compound; space group; system; method; calculated band gap [eV]
Bi3SbTe6(010) surface; #11; film thickness 8.6 Å; hybrid DFT (HSE06); 1.3